We ran DFT-PBEsol on neutral antisite Pt on the In sublattice (Pt_In) in Pt9In2Bi [P4/mmm] (supercell of 24 atoms) and found that its average DOS within approximately ±0.4 eV of the Fermi level is 0.818 states/eV per atom. When a thin film exposing the (100) face of IrNi4 (approximately 8 Å thick, {310} in cubic notation, with iron replacing the outermost nickel) is calculated with DFT-HSE06, the theoretical electronic band gap is 0.00 eV. When Bi substituting for Si in Nb5Si3 [P63/mcm] (1 in 12) is calculated with HSE12s (remark: doubtful: the average over energy may be far from the value at the Fermi level itself, and can even change the other way), the average DOS within approximately ±0.4 eV of the Fermi level is 0.454 states/eV per atom. When the NbNi2 (10-10) surface [P63/mmc] (4.1 Å thin film) is calculated with HSE03, the theoretical electronic band gap is 0.00 eV. We ran DFT-r2SCAN on vanadium-site Nb (Nb_V) in VCr3 [P4/mmm] (1 in every 8 substituted) and found that its length of lattice vector a is 4.064 Å, its c lattice constant is 2.876 Å, its mean dopant–neighbour distance over the 8 closest atoms is 2.530 Å and its relative change in volume per atom is 1.423 %. We ran AM05+U on a neutral Fe-on-Bi antisite in Bi2FeAlO6 [R-3] (40-atom cell) (remark: not the ground state) and found that its theoretical largest energy gap near the Fermi level is 1.687 eV and its theoretical E_gap (HOMO-LUMO) is 1.687 eV. We ran r²SCAN+D4 on the (001) surface of NaO2 [Pa-3] (10.9 Å film) (remark: doubtful: it includes the strain energy of another functional's geometry) and found that its surface energy σ is -0.19 J m-2. When the (010) surface of BaSr2RhO5 [Immm] (11.9 Å film) is calculated with DFT-HSE06 (remark: doubtful: it includes the strain energy of another functional's geometry), the surface energy σ is 1.23 J m-2. We ran DFT-PBEsol on WAlSe4 [C2/m] and found that its E_f is -0.45 eV per atom. We ran DFT-HSE06 on Mg-site Ca (Ca_Mg) in MgRhPdZn [F-43m] (1 in every 8 substituted) (remark: doubtful) and found that its substitutional energy is 1.07 eV. When a neutral native Ga interstitial (Ga_i) in La8Ga2Si [P-1] (supercell of 33 atoms) is calculated with DFT-HSE06, the average DOS within approximately ±0.4 eV of the Fermi level is 0.820 states/eV per atom. When ZrRuFeSn [F-43m] is calculated with PBEsol+DMFT, the largest paramagnetic-state d-shell local moment at long times is 0.208 Bohr magnetons and the largest instantaneous d-electron local moment is 1.720 Bohr magnetons. When the SrNiSi2 (10-10) surface [R-3m] (4.5 Å thin film) is calculated with DFT-HSE06, the theoretical electronic band gap is 0.00 eV. We ran DFT-r2SCAN on La4Pt2Pd2AsP3 [Imm2] and found that its mean nearest-neighbour (NN) distance of arsenic for a coordination number of 3 is 2.541 Å. We ran DFT-r2SCAN on the (100) surface of Ta6VFe [I4/mmm] (4.5 Å film) and found that its surface energy σ is 2.63 J m-2. When V2AuS4 [Imm2] is calculated with PET-MAD-S 1.6 (machine-learned potential), the volume per atom is 19.1 Å³ per atom.